gaseous GeH2(OMe)⁻, singlet, anion of: dihydrido(methoxo)germanium / ωB97X-D3(BJ) / q_Hirshfeld(Ge) -0.22 e / Hirshfeld charge per terminal H on the central Ge atom -0.17 e / methoxy group Hirshfeld charge q(OMe) -0.43 e
gaseous GeCl2(OEt), name: dichloro(ethoxo)germanium / ωB97X-D3(BJ) / q_Hirshfeld(Ge) 0.42 e / lowest Cl Hirshfeld atomic charge -0.15 e / highest Hirshfeld charge on any Cl atom -0.14 e / q_Hirshfeld(OEt) -0.14 e / Hirshfeld spin on Ge 0.58 / spin population (Hirshfeld) of each chlorine atom 0.14
gaseous GeHI, name: iodogermylene / ωB97X-D3(BJ) / q_Hirshfeld(Ge) 0.24 e / q_Hirshfeld(H) -0.10 e / q_Hirshfeld(I) -0.14 e
gaseous GeHBr2⁺, singlet, cation of: dibromogermyl radical / ωB97X-D3(BJ) / q_Hirshfeld(Ge) 0.63 e / q_Hirshfeld(H) 0.06 e / q_Hirshfeld per Br atom 0.15 e